With DFT-PBEsol, we obtain for the Se(Te) defect (site 1 of 2) in Zn₄STe₃ (Amm2) (1 of 12 replaced) a substitution energy of -0.5 eV.
Calculations on the Ta(Sc) defect in ScRhPt₂ (P4/mmm) (1 of 8 replaced) with MACE-MPA-0 (machine-learned potential) yield a substitution energy of 0.4 eV.